First-principles data

Calculations on the aqueous cleavage of the Si-O bond of Si(OH)2(O⁻)-OSiH3 (a cluster model of SiO2 in an alkali) by HF with H3O⁺ (explicit solvation by 3 extra waters, 1 molar etchant in preassociated form, associative channel) with r2SCAN-D4/SMD//B3LYP-D4 (remark: this method missed its lab check; in ωB97M-V/SMD it lies below a neighboring minimum, so is no barrier from that side) yield a TS3 free energy vs. free reactants (Si-O bond rupture, 25 °C) of -51.6 kJ mol⁻¹. Calculations on the reaction in water of the NH2O⁻ anion with the silicon nitride model compound Si(OH)3-NHSiH3 to break the Si–N bond (extra explicit waters: 3, etchant: 1 M, mechanism: associative) with ωB97M-V/C-PCM//B3LYP-D4 (remark: this method missed its lab check; in ωB97M-V/SMD it lies below a neighboring minimum, so is no barrier from that side) yield a TS3 free energy vs. free reactants (H transfer with Si-N bond rupture, 25 °C) of 27.9 kJ mol⁻¹. With ωB97M-V/C-PCM//B3LYP-D4, we obtain for the HF-aided aqueous reaction of water with the SiO2 model cluster Si(OSiH3)(OH)2-OSiH3 that breaks the Si–O bond (extra explicit waters: 3, etchant: 1 M, mechanism: associative) (remark: this method missed its lab check; in ωB97M-V/SMD it lies below a neighboring minimum, so is no barrier from that side) a TS3 free energy vs. free reactants (Si-O bond rupture, 25 °C) of 86.8 kJ mol⁻¹. Calculations on H3O⁺-assisted hydrolysis of Si(OH)F2–OSiH3 (a cluster mimicking SiO2) at the Si–O bond in water (extra explicit waters: 3, etchant: 1 M, mechanism: associative) with ωB97M-V/SMD//B3LYP-D4 (remark: this method missed its lab check; in ωB97M-V/SMD it lies below a neighboring minimum, so is no barrier from that side; probably too high, as the hydronium must stay beside the bond) yield a ΔG(separated reactants → H-transfer TS3) at 25 °C of 69.4 kJ mol⁻¹. With LC-ωPBE-D3(BJ)/SMD//B3LYP-D4, we obtain for the aqueous cleavage of the Ga-As bond of Ga(OH)2(H2O)-AsH2 (a cluster model of GaAs) by acetic acid (3 further explicit waters, etchant at 1 mol/L, a path on which the metal first binds the new group) (remark: this method missed its lab check; in ωB97M-V/SMD it lies below a neighboring minimum, so is no barrier from that side; includes the metal's uptake of water; the metal may hold too few waters) a TS3 free energy vs. free reactants (Ga-As bond rupture, 25 °C) of 2.7 kJ mol⁻¹. Calculations on the aqueous cleavage of the Si-N bond of SiF3-NH2 (a cluster model of silicon nitride) by acid hydrolysis with H3O⁺ (3 further explicit waters, etchant at 1 mol/L, associative path) with PBE0-D3(BJ)/SMD//B3LYP-D4 (remark: this method missed its lab check; a structure keeps a stray imaginary mode; probably too high, as the hydronium must stay beside the bond) yield a ΔG(separated reactants → H-transfer TS3) at 25 °C of -15.2 kJ mol⁻¹. Calculations on the aqueous cleavage of the Si-Si bond of Si(SiH3)F2-SiH3 (a cluster model of silicon) by water (3 further explicit waters, in pure water, associative path) with ωB97M-V/SMD//B3LYP-D4 (remark: this method missed its lab check; in ωB97M-V/SMD it lies below a neighboring minimum, so is no barrier from that side) yield a TS3 Gibbs energy vs. free reactants (3 H transfers, 25 °C) of 66.3 kJ mol⁻¹. With ωB97M-V/SMD//B3LYP-D4, we obtain for W–O bond cleavage in WO2(OH)-OWO2OH (a cluster model of WO3) by aqueous NH2OH attacking through its O atom (3 additional explicit H₂O, etchant at 1 mol L⁻¹, path starting with binding of the new group at the metal center) (remark: this method missed its lab check; no saddle was found, so a constrained structure stands in for it; in ωB97M-V/SMD it lies below a neighboring minimum, so is no barrier from that side; includes the metal's uptake of water; the metal may hold too few waters; forms with a further bridge, which can be much lower, were left out) a TS3 free energy vs. free reactants (W-O bond rupture, 25 °C) of 6.4 kJ mol⁻¹. Calculations on the reaction of H3PO4 with WO2(OH)–OWO2OH (model compound for WO3) that cleaves the W–O linkage in aqueous solution (3 additional explicit H₂O, etchant at 1 mol L⁻¹, path starting with binding of the new group at the metal center) with PBE0-D3(BJ)/SMD//B3LYP-D4 (remark: this method missed its lab check; no saddle was found, so a constrained structure stands in for it; in ωB97M-V/SMD it lies below a neighboring minimum, so is no barrier from that side; includes the metal's uptake of water; the metal may hold too few waters; forms with a further bridge, which can be much lower, were left out) yield a TS3 free energy vs. free reactants (W-O bond rupture, 25 °C) of -6.9 kJ mol⁻¹. Calculations on the aqueous cleavage of the Si-O bond of SiH(OH)2-OSiH3 (a cluster model of hydrogen silsesquioxane) by HF with H3O⁺ (3 further explicit waters, etchant at 1 mol/L, its parts already together, associative path) with DLPNO-CCSD(T)/CBS//B3LYP-D4 plus ωB97M-V/SMD solvation (remark: this method missed its lab check; in ωB97M-V/SMD it lies below a neighboring minimum, so is no barrier from that side) yield a TS3 free energy vs. free reactants (Si-O bond rupture, 25 °C) of 33.0 kJ mol⁻¹. Calculations on silicon–carbon bond cleavage by HF under aqueous conditions for SiC or SiCO modeled as the cluster Si(OH)3-CH2SiH3 (3 additional explicit water molecules, 1 M etchant, dissociative pathway) with LC-ωPBE-D3(BJ)/SMD//B3LYP-D4 (remark: this method missed its lab check; no saddle was found, so a constrained structure stands in for it) yield a free energy of TS3 with respect to the isolated reactants at 25 °C for Si–F bond formation with 3 hydrogen transfers of 151.7 kJ mol⁻¹. Calculations on the reaction of HF with Ga(OH)2(H2O)–PH2 (model compound for GaP) that cleaves the Ga–P linkage in aqueous solution (2 additional explicit H₂O, etchant at 1 mol L⁻¹, path starting with binding of the new group at the metal center) with ωB97M-V/SMD//B3LYP-D4 (remark: this method missed its lab check; in ωB97M-V/SMD it lies below a neighboring minimum, so is no barrier from that side; includes the metal's uptake of water; the metal may hold too few waters) yield a TS3 free energy vs. free reactants (Ga-P bond rupture, 25 °C) of -15.6 kJ mol⁻¹. With r2SCAN-D4/SMD//B3LYP-D4, we obtain for the Si-O bond-breaking reaction in wet etching of borosilicate glass (modeled as a SiF3-OB(OH)2 cluster) by aqueous HF (extra explicit waters: 3, etchant: 1 M, mechanism: associative) (remark: this method missed its lab check; in ωB97M-V/SMD it lies below a neighboring minimum, so is no barrier from that side) a ΔG(separated reactants → H-transfer TS3) at 25 °C of -6.8 kJ mol⁻¹. With ωB97M-V/SMD//B3LYP-D4, we obtain for Si–N bond cleavage by F⁻ in the silicon nitride cluster model Si(NH2)F2-N(SiH3)2 in aqueous solution (extra explicit waters: 3, etchant: 1 M, mechanism: associative) (remark: this method missed its lab check; in ωB97M-V/SMD it lies below a neighboring minimum, so is no barrier from that side) a ΔG(separated reactants → H-transfer TS3) at 25 °C of 15.5 kJ mol⁻¹. With ωB97M-V/SMD//B3LYP-D4, we obtain for the aqueous cleavage of the Si-Sn bond of SiF3-SnH3 (a cluster model of SiGeSn) by HF (3 further explicit waters, etchant at 1 mol/L, associative path) (remark: this method missed its lab check; no saddle was found, so a constrained structure stands in for it) a G_rel of TS3 (Si–O formation + H transfer, 25 °C, zero at isolated reactants) of 50.3 kJ mol⁻¹. Calculations on the aqueous cleavage of the Sn-O bond of Sn(OH)3-OSn(OH)2CH3 (a cluster model of a tin-oxo resist) by H2O2 (keeping its O-O bond) (3 further explicit waters, etchant at 1 mol/L, a path on which the metal first binds the new group) with ωB97M-V/C-PCM//B3LYP-D4 (remark: this method missed its lab check; in ωB97M-V/SMD it lies below a neighboring minimum, so is no barrier from that side; includes the metal's uptake of water; the metal may hold too few waters; forms with a further bridge, which can be much lower, were left out) yield a TS3 free energy vs. free reactants (Sn-O bond rupture, 25 °C) of -0.1 kJ mol⁻¹.